First-principles data

Q: What does RPBE//rev-vdW-DF2 give for the reaction Cu(hfac)(vtms)(g) + 5/2 H2(g) + 4 O2(g) → Cu(s) + vtms(g) + 5 CO2(g) + 6 HF(g) (hfac: hexafluoroacetylacetonate, vtms: vinyltrimethylsilane, SiC5H12) (remark: this method missed its lab check, putting depositions too far uphill)?
A: The electronic reaction energy is -20.24 eV, the reaction free energy with each gas at 1 bar (200 °C) is -23.34 eV, the reaction free energy with each gas at 1 bar (300 °C) is -24.04 eV and the reaction free energy with each gas at 1 bar (400 °C) is -24.73 eV.

Q: What does RPBE//rev-vdW-DF2 give for the reaction Ni(dmap)2(g) + 2 Al(C2H5)3(g) → Ni(s) + 2 Al(C2H5)2(dmap)(g) + 2 C2H4(g) + H2(g) (dmap: 1-dimethylamino-2-propoxide) (remark: this method missed its lab check, putting depositions too far uphill)?
A: The electronic reaction energy is -2.09 eV, the reaction free energy with each gas at 1 bar (200 °C) is -3.42 eV, the reaction free energy with each gas at 1 bar (300 °C) is -3.65 eV and the reaction free energy with each gas at 1 bar (400 °C) is -3.88 eV.

Q: What does r2SCAN+rVV10//rev-vdW-DF2 give for the reaction Pt(CH3)3Cp(g) + 23 O3(g) → Pt(s) + 8 CO2(g) + 23 O2(g) + 7 H2O(g) (remark: this method missed its lab check, putting depositions too far uphill)?
A: The electronic reaction energy is -90.31 eV, the reaction free energy with each gas at 1 bar (200 °C) is -99.29 eV, the reaction free energy with each gas at 1 bar (300 °C) is -101.26 eV and the reaction free energy with each gas at 1 bar (400 °C) is -103.17 eV.

Task: estimate the RPBE//rev-vdW-DF2 result for the reaction Mo((CH3)3CN)2(N(CH3)2)2(g) + 3 SiH2I2(g) → MoSi2(s) + 2 (CH3)3CNH2(g) + 2 CH3NCH2(g) + SiI2(g) + 4 HI(g) (remark: this method missed its lab check, putting depositions too far uphill).
Answer: electronic reaction energy 2.56 eV, reaction free energy with each gas at 1 bar (200 °C) -0.89 eV, reaction free energy with each gas at 1 bar (300 °C) -1.57 eV and reaction free energy with each gas at 1 bar (400 °C) -2.24 eV

Task: estimate the optB88-vdW//rev-vdW-DF2 result for the reaction MoCp2Cl2(g) + 10/3 O3(g) → Mo(s) + Cl2(g) + 10 CO(g) + 5 H2(g) (remark: this method missed its lab check, putting depositions too far uphill).
Answer: electronic reaction energy -11.02 eV, reaction free energy with each gas at 1 bar (200 °C) -20.72 eV, reaction free energy with each gas at 1 bar (300 °C) -22.45 eV and reaction free energy with each gas at 1 bar (400 °C) -24.18 eV

Task: estimate the rev-vdW-DF2 result for the reaction TiI4(g) + 2 SiHCl3(g) + 2 H2(g) → TiSi(s) + SiCl4(g) + 2 HCl(g) + 4 HI(g) (remark: this method missed its lab check, putting depositions too far uphill).
Answer: electronic reaction energy 4.41 eV, reaction free energy with each gas at 1 bar (200 °C) 3.08 eV, reaction free energy with each gas at 1 bar (300 °C) 2.83 eV and reaction free energy with each gas at 1 bar (400 °C) 2.59 eV

Task: estimate the RPBE//rev-vdW-DF2 result for the reaction 9 Cu(acac)2(g) + 18 [Al(CH3)2Cl]2(g) → Cu9Al4(s) + 18 Al(acac)Cl2(g) + 14 Al(CH3)3(g) + 30 CH3(g) (acac: acetylacetonate) (remark: this method missed its lab check, putting depositions too far uphill).
Answer: electronic reaction energy 25.31 eV, reaction free energy with each gas at 1 bar (200 °C) -2.80 eV, reaction free energy with each gas at 1 bar (300 °C) -7.90 eV and reaction free energy with each gas at 1 bar (400 °C) -12.91 eV

Q: What does RPBE//rev-vdW-DF2 give for the reaction Cu(acac)2(g) + Al(CH3)3(g) + 5/2 H2(g) → CuAl(s) + 2 CH3C(O)CHCCH2(g) + 3 CH4(g) + 2 H2O(g) (acac: acetylacetonate) (remark: this method missed its lab check, putting depositions too far uphill)?
A: The electronic reaction energy is -0.42 eV, the reaction free energy with each gas at 1 bar (200 °C) is -2.13 eV, the reaction free energy with each gas at 1 bar (300 °C) is -2.53 eV and the reaction free energy with each gas at 1 bar (400 °C) is -2.91 eV.

Task: estimate the rev-vdW-DF2 result for the reaction TiCpCl3(g) + 1/2 H2(g) + NH3(g) → TiN(s) + CpH(g) + 3 HCl(g) (remark: this method missed its lab check, putting depositions too far uphill).
Answer: electronic reaction energy 1.88 eV, reaction free energy with each gas at 1 bar (200 °C) 0.72 eV, reaction free energy with each gas at 1 bar (300 °C) 0.53 eV and reaction free energy with each gas at 1 bar (400 °C) 0.35 eV

Q: What does RPBE//rev-vdW-DF2 give for the reaction W((CH3)3CN)2(N(CH3)2)2(g) + 3 H2(g) → W(s) + 4 HCN(g) + 8 CH4(g) (remark: this method missed its lab check, putting depositions too far uphill)?
A: The electronic reaction energy is 0.20 eV, the reaction free energy with each gas at 1 bar (200 °C) is -6.04 eV, the reaction free energy with each gas at 1 bar (300 °C) is -7.26 eV and the reaction free energy with each gas at 1 bar (400 °C) is -8.46 eV.

Q: What does rev-vdW-DF2 give for the reaction Hf(CH3O)(MeCp)2(CH3)(g) + 1/3 Si3H8(g) → HfSi(s) + 2 cyclo[C(CH2)CHCHCHCH](g) + HCHO(g) + 7/3 H2(g) + CH4(g) (remark: this method missed its lab check, putting depositions too far uphill)?
A: The electronic reaction energy is 4.85 eV, the reaction free energy with each gas at 1 bar (200 °C) is 1.19 eV, the reaction free energy with each gas at 1 bar (300 °C) is 0.54 eV and the reaction free energy with each gas at 1 bar (400 °C) is -0.11 eV.

Task: estimate the RPBE//rev-vdW-DF2 result for the reaction 134/5 CuAl(s) + [Cu(iPr-amd)]2(g) → 16/5 Cu9Al4(s) + 5/2 Al4C3(s) + 4 AlN(s) + 17/2 CH4(g) (iPr-amd: N,N'-diisopropylacetamidinate) (remark: this method missed its lab check, putting depositions too far uphill).
Answer: electronic reaction energy -13.80 eV, reaction free energy with each gas at 1 bar (200 °C) -19.03 eV, reaction free energy with each gas at 1 bar (300 °C) -19.90 eV and reaction free energy with each gas at 1 bar (400 °C) -20.79 eV

Q: What does r2SCAN+rVV10//rev-vdW-DF2 give for the reaction Ru(dmpd)2(g) + 3 HCHO(g) → Ru(s) + 2 CH3CCH(g) + 4 C2H2(g) + 3 CO(g) + 6 H2(g) (dmpd: 2,4-dimethylpentadienyl) (remark: this method missed its lab check, putting depositions too far uphill)?
A: The electronic reaction energy is 16.01 eV, the reaction free energy with each gas at 1 bar (200 °C) is 6.46 eV, the reaction free energy with each gas at 1 bar (300 °C) is 4.81 eV and the reaction free energy with each gas at 1 bar (400 °C) is 3.15 eV.

Task: estimate the rev-vdW-DF2 result for the reaction 3/2 [Cu(Me-amd)]2(g) + 4 Al(CH3)3(g) → Cu3Al(s) + 3 Al(Me-amd)(CH3)2(g) + 6 CH3(g) (Me-amd: N,N'-dimethylacetamidinate) (remark: this method missed its lab check, putting depositions too far uphill).
Answer: electronic reaction energy 4.01 eV, reaction free energy with each gas at 1 bar (200 °C) 1.19 eV, reaction free energy with each gas at 1 bar (300 °C) 0.69 eV and reaction free energy with each gas at 1 bar (400 °C) 0.20 eV

Q: What does optB88-vdW//rev-vdW-DF2 give for the reaction RhCp(CO)2(g) + 25/4 O2(g) → Rh(s) + 5 CO2(g) + 2 CO(g) + 5/2 H2O(g) (remark: this method missed its lab check, putting depositions too far uphill)?
A: The electronic reaction energy is -25.16 eV, the reaction free energy with each gas at 1 bar (200 °C) is -26.39 eV, the reaction free energy with each gas at 1 bar (300 °C) is -26.67 eV and the reaction free energy with each gas at 1 bar (400 °C) is -26.94 eV.

Task: estimate the r2SCAN+rVV10//rev-vdW-DF2 result for the reaction 2 RuCl4(g) + 11 AlH(CH3)2(g) → Ru2Al3(s) + 8 AlH(CH3)Cl(g) + 3/2 H2(g) + 14 CH3(g) (remark: this method missed its lab check, putting depositions too far uphill).
Answer: electronic reaction energy 4.25 eV, reaction free energy with each gas at 1 bar (200 °C) -3.07 eV, reaction free energy with each gas at 1 bar (300 °C) -4.38 eV and reaction free energy with each gas at 1 bar (400 °C) -5.66 eV

Q: What does optB88-vdW//rev-vdW-DF2 give for the reaction 5 AlH3(N(CH3)3)(g) + Ni(CH2CHCH2)2(g) → NiAl3(s) + 2 AlH2(CH2CHCH2)(g) + 5 N(CH3)3(g) + 11/2 H2(g) (remark: this method missed its lab check, putting depositions too far uphill)?
A: The electronic reaction energy is -0.03 eV, the reaction free energy with each gas at 1 bar (200 °C) is -4.36 eV, the reaction free energy with each gas at 1 bar (300 °C) is -5.19 eV and the reaction free energy with each gas at 1 bar (400 °C) is -6.02 eV.

Q: What does rev-vdW-DF2 give for the reaction 1/2 [NiCl2]2(g) + 5/2 SiH4(g) → NiSi2(s) + 1/2 SiCl4(g) + 5 H2(g) (remark: this method missed its lab check, putting depositions too far uphill)?
A: The electronic reaction energy is -3.90 eV, the reaction free energy with each gas at 1 bar (200 °C) is -4.98 eV, the reaction free energy with each gas at 1 bar (300 °C) is -5.17 eV and the reaction free energy with each gas at 1 bar (400 °C) is -5.38 eV.

Task: estimate the r2SCAN+rVV10//rev-vdW-DF2 result for the reaction 11/3 Ni2Al3(s) + Ni(CO)4(g) → 4/3 Al2O3(s) + 25/3 NiAl(s) + 4 C(s) (remark: this method missed its lab check, putting depositions too far uphill).
Answer: electronic reaction energy -16.81 eV, reaction free energy with each gas at 1 bar (200 °C) -15.10 eV, reaction free energy with each gas at 1 bar (300 °C) -14.76 eV and reaction free energy with each gas at 1 bar (400 °C) -14.42 eV

Task: estimate the r2SCAN+rVV10//rev-vdW-DF2 result for the reaction 5 Ti(C6H6)2(g) + 3/2 Si3H8(g) → Ti5Si3(s) + 10 C6H6(g) + 3 H2(g) + 3/2 SiH4(g) (remark: this method missed its lab check, putting depositions too far uphill).
Answer: electronic reaction energy -6.35 eV, reaction free energy with each gas at 1 bar (200 °C) -10.96 eV, reaction free energy with each gas at 1 bar (300 °C) -11.90 eV and reaction free energy with each gas at 1 bar (400 °C) -12.83 eV

Task: estimate the optB88-vdW//rev-vdW-DF2 result for the reaction TaI5(g) + (CH3)3CNH2(g) → TaN(s) + 1/4 CH3C(CH2)CH3(g) + CH2CCH2(g) + 5 HI(g) (remark: this method missed its lab check, putting depositions too far uphill).
Answer: electronic reaction energy 4.67 eV, reaction free energy with each gas at 1 bar (200 °C) 1.04 eV, reaction free energy with each gas at 1 bar (300 °C) 0.46 eV and reaction free energy with each gas at 1 bar (400 °C) -0.13 eV

Q: What does optB88-vdW//rev-vdW-DF2 give for the reaction 5 Mo((CH3)3CN)2(N(CH3)2)2(g) + 3 SiHCl3(g) → Mo5Si3(s) + 15/2 CH3C(CH2)CH3(g) + 10 CH3NCH2(g) + 10 HCN(g) + 12 H2(g) + 9 HCl(g) (remark: this method missed its lab check, putting depositions too far uphill)?
A: The electronic reaction energy is 39.84 eV, the reaction free energy with each gas at 1 bar (200 °C) is 6.30 eV, the reaction free energy with each gas at 1 bar (300 °C) is 0.39 eV and the reaction free energy with each gas at 1 bar (400 °C) is -5.54 eV.

Task: estimate the r2SCAN+rVV10//rev-vdW-DF2 result for the reaction Cu(P(CH3)3)(acac)(g) + 3 Al(C2H5)3(g) → CuAl2(s) + Al(C2H5)2(acac)(g) + P(CH3)3(g) + 7/2 C2H4(g) + 7/2 C2H6(g) (acac: acetylacetonate) (remark: this method missed its lab check, putting depositions too far uphill).
Answer: electronic reaction energy -2.41 eV, reaction free energy with each gas at 1 bar (200 °C) -5.34 eV, reaction free energy with each gas at 1 bar (300 °C) -5.91 eV and reaction free energy with each gas at 1 bar (400 °C) -6.46 eV

Q: What does optB88-vdW//rev-vdW-DF2 give for the reaction 5/2 Zr(CH3)2Cp2(g) + Si2Cl6(g) + 10 H2(g) → ZrSi2(s) + 3/2 ZrCl4(g) + 15 C2H4(g) (remark: this method missed its lab check, putting depositions too far uphill)?
A: The electronic reaction energy is 2.07 eV, the reaction free energy with each gas at 1 bar (200 °C) is -0.66 eV, the reaction free energy with each gas at 1 bar (300 °C) is -1.48 eV and the reaction free energy with each gas at 1 bar (400 °C) is -2.24 eV.